r²SCAN+SOC predicts that n-type carriers in copper gallium aluminum selenide (Cu3GaAl2Se6) in C2 has a Seebeck coefficient S at T = 900 K and doping concentration 1e+18 cm⁻³ of -398 uV/K, a Seebeck coefficient S at T = 900 K and doping concentration 1e+19 cm⁻³ of -212 uV/K and a Seebeck coefficient S at T = 900 K and doping concentration 1e+20 cm⁻³ of -84 uV/K. r²SCAN predicts that Sr3YIrO6 in R-3c has a per-axis rms displacement of Sr atoms from equilibrium at 0 K of 0.038 Å, a per-axis rms displacement of Y atoms from equilibrium at 0 K of 0.034 Å, a per-axis rms displacement of Ir atoms from equilibrium at 0 K of 0.026 Å and a per-axis rms displacement of O atoms from equilibrium at 0 K of 0.057 Å. HSE06+SOC predicts that n-type carriers in potassium uranium oxide (K4UO5) in P-1 (remark: The electrons are so heavy that they may hop rather than move in bands, which the calculation assumes) has a (S²σ/τ)_max at T = 300 K of 0.27 ×10¹⁰ W/(m K² s), a (S²σ/τ)_max at T = 600 K of 0.16 ×10¹⁰ W/(m K² s) and a (S²σ/τ)_max at T = 900 K of 0.12 ×10¹⁰ W/(m K² s). r²SCAN gives the Mo-Ir compound MoIr3 in P6_3/mmc (T/K = 300) a wavenumber below which vibrational modes carry 50% of the heat current of 107 cm^-1 and a wavenumber below which vibrational modes carry 90% of the heat current of 166 cm^-1. r²SCAN+rVV10 gives monoclinic GeP (T/K = 300) an a-axis lattice thermal conductivity of 7.5 W m⁻¹ K⁻¹, a lattice thermal conductivity κ_l in the b direction of 48 W m⁻¹ K⁻¹ and a c-axis phonon thermal conductivity k_ph of 11 W m⁻¹ K⁻¹. HSE06+SOC predicts that n-type carriers in zinc gold oxide (ZnAu2O4) in I4_1/a has a Seebeck coefficient S at T = 900 K and doping concentration 1e+18 cm⁻³ of -828 uV/K, a Seebeck coefficient S at T = 900 K and doping concentration 1e+19 cm⁻³ of -629 uV/K, a Seebeck coefficient S at T = 900 K and doping concentration 1e+20 cm⁻³ of -431 uV/K and a Seebeck coefficient S at T = 900 K and doping concentration 1e+21 cm⁻³ of -232 uV/K. HSE06+SOC predicts that n-type carriers in platinum aluminum tantalum oxide (PtAlTaO6) in P4_2nm has a Seebeck coefficient S at T = 600 K and doping concentration 1e+18 cm⁻³ of -546 uV/K, a Seebeck coefficient S at T = 600 K and doping concentration 1e+19 cm⁻³ of -351 uV/K, a Seebeck coefficient S at T = 600 K and doping concentration 1e+20 cm⁻³ of -186 uV/K and a Seebeck coefficient S at T = 600 K and doping concentration 1e+21 cm⁻³ of -123 uV/K. r²SCAN predicts that MgMnMo2N4 in P2/c (at 600 K) has a wavenumber below which modes carry 50% of the heat in a polycrystal with 100 nm grains of 203 cm^-1 and a wavenumber below which modes carry 90% of the heat in a polycrystal with 100 nm grains of 325 cm^-1. r²SCAN+SOC predicts that n-type carriers in indium gallium aluminum telluride (In2GaAlTe4) in C2 (remark: The undoped crystal's own electrons and holes change the coefficient by 10 μV/K or more up to 10¹⁹ per cm³ at 600 K and up to 10¹⁹ at 900 K, and the second set's often at heavier doping and lower temperature too. Those values hang on the gap, and on giving electrons and holes the same relaxation time. r2SCAN usually makes a gap too narrow. HSE06 gives these bands a gap of 0.70 eV) has a Seebeck coefficient S at T = 900 K and doping concentration 1e+18 cm⁻³ of -185 uV/K, a Seebeck coefficient S at T = 900 K and doping concentration 1e+19 cm⁻³ of -273 uV/K, a Seebeck coefficient S at T = 900 K and doping concentration 1e+20 cm⁻³ of -302 uV/K and a Seebeck coefficient S at T = 900 K and doping concentration 1e+21 cm⁻³ of -115 uV/K. HSE06+SOC gives n-type carriers in As2CaO8Sr2 in R-3m a Seebeck coefficient S at T = 300 K and doping concentration 1e+18 cm⁻³ of -379 uV/K, a Seebeck coefficient S at T = 300 K and doping concentration 1e+19 cm⁻³ of -191 uV/K and a Seebeck coefficient S at T = 300 K and doping concentration 1e+20 cm⁻³ of -57 uV/K. r²SCAN+U predicts that strontium manganese oxide (Sr3Mn2O6) in I4/mmm has a heat capacity per unit mass at constant volume and 298 K of 0.483 J g⁻¹ K⁻¹. r²SCAN gives wurtz-stannite Cu2MgSe4Si a hole Fröhlich polaron binding energy of 20 meV and a binding energy E_b of the Frohlich electron polaron of 9 meV.